zincite (OZn)
functional: PBE
total-energy difference E − E_P42/mnm: -23.08 meV atom⁻¹